{"formula": "CaRuPb2O6", "sg": "R-3", "case": "+1.5% uniaxial strain along [1-100]", "xc": "DFT (r2SCAN)", "c-axis length [angstrom]": 13.50, "ρ [g/cc]": 7.814, "mean nearest-neighbour distance [angstrom]": 2.072, "d_min(O–first shell) [angstrom]": 1.924, "distance from oxygen to the furthest atom in its first coordination sphere [angstrom]": 1.936, "average transverse strain [%]": -0.496}
{"formula": "Cu4Si", "sg": "I4/m", "case": "+0.5% uniaxial strain along [110]", "xc": "DFT (r2SCAN)", "c-axis length [angstrom]": 3.658, "ρ [g/cc]": 8.091, "mean nearest-neighbour distance [angstrom]": 2.474, "d_min(Cu–first shell) [angstrom]": 2.471, "distance from copper to the furthest atom in its first coordination sphere [angstrom]": 2.572, "experimental value": "unstrained Cu4Si (phase not stated): density 7.53 g/cm³"}
{"formula": "Ir3Te4", "sg": "R-3m", "case": "-1.6% biaxial strain in the (11-20) plane", "xc": "DFT (r2SCAN)", "c-axis length [angstrom]": 35.90, "ρ [g/cc]": 11.02, "mean nearest-neighbour distance [angstrom]": 2.622, "d_min(Te–first shell) [angstrom]": 2.659, "distance from tellurium to the furthest atom in its first coordination sphere [angstrom]": 2.689, "out-of-plane strain normal to (11-20) [%]": 1.252}
{"formula": "HfZr4Zn", "sg": "P4/mmm", "case": "-0.75% biaxial strain in the (100) plane", "xc": "DFT (r2SCAN)", "c-axis length [angstrom]": 12.41, "ρ [g/cc]": 7.852, "mean nearest-neighbour distance [angstrom]": 3.031, "d_min(Zn–first shell) [angstrom]": 2.898, "distance from zinc to the furthest atom in its first coordination sphere [angstrom]": 3.245, "out-of-plane strain normal to (100) [%]": 0.749}
{"formula": "Mn6GaGe", "sg": "P4/mmm", "case": "-2% biaxial strain in the (100) plane", "xc": "DFT (r2SCAN)", "c-axis length [angstrom]": 7.263, "ρ [g/cc]": 7.529, "mean nearest-neighbour distance [angstrom]": 2.595, "d_min(Ge–first shell) [angstrom]": 2.590, "distance from germanium to the furthest atom in its first coordination sphere [angstrom]": 2.678, "out-of-plane strain normal to (100) [%]": 1.691}
{"formula": "Nb2CN", "sg": "P-3m1", "case": "-0.75% biaxial strain in the (10-10) plane", "xc": "DFT (r2SCAN)", "c-axis length [angstrom]": 16.31, "ρ [g/cc]": 8.128, "mean nearest-neighbour distance [angstrom]": 2.189, "d_min(C–first shell) [angstrom]": 2.161, "distance from carbon to the furthest atom in its first coordination sphere [angstrom]": 2.240, "out-of-plane strain normal to (10-10) [%]": 0.478}
{"formula": "SnPb5Se5Te", "sg": "P3m1", "xc": "DFT (r2SCAN)", "remark": "doubtful", "c-axis length [angstrom]": 21.53}
{"formula": "Hf4WN4", "sg": "I4/m", "case": "+3.6% biaxial strain in the (100) plane", "xc": "DFT (r2SCAN)", "c-axis length [angstrom]": 4.673, "ρ [g/cc]": 13.75, "mean nearest-neighbour distance [angstrom]": 2.182, "d_min(W–first shell) [angstrom]": 2.207, "distance from tungsten to the furthest atom in its first coordination sphere [angstrom]": 2.321, "out-of-plane strain normal to (100) [%]": -2.151}
{"formula": "NpNi2Ge2", "sg": "P4/mmm", "case": "+1% uniaxial strain along [001]", "xc": "DFT-PBEsol", "remark": "doubtful", "c-axis length [angstrom]": 9.906, "ρ [g/cc]": 10.72, "d_min(Ni–first shell) [angstrom]": 2.331}
{"formula": "In8As7Sb", "sg": "R3", "case": "+1.5% uniaxial strain along [11-20]", "xc": "DFT-PBEsol", "c-axis length [angstrom]": 12.88, "ρ [g/cc]": 6.140, "mean nearest-neighbour distance [angstrom]": 2.647, "d_min(In–first shell) [angstrom]": 2.630, "distance from indium to the furthest atom in its first coordination sphere [angstrom]": 2.856, "average transverse strain [%]": -0.412}
{"formula": "Hg2Zn3S2Te3", "sg": "R3m", "case": "-1.5% uniaxial strain along [1-100]", "xc": "DFT (r2SCAN)", "c-axis length [angstrom]": 52.61, "ρ [g/cc]": 6.338, "mean nearest-neighbour distance [angstrom]": 2.521, "d_min(Zn–first shell) [angstrom]": 2.311, "distance from zinc to the furthest atom in its first coordination sphere [angstrom]": 2.634, "average transverse strain [%]": 0.490}
{"formula": "Mg4Zn4S7Se", "sg": "P3m1", "case": "+1.5% biaxial strain in the (10-10) plane", "xc": "hybrid DFT (HSE06)", "c-axis length [angstrom]": 26.22, "ρ [g/cc]": 3.113, "mean nearest-neighbour distance [angstrom]": 2.400, "d_min(Se–first shell) [angstrom]": 2.509, "distance from selenium to the furthest atom in its first coordination sphere [angstrom]": 2.597, "out-of-plane strain normal to (10-10) [%]": -1.307}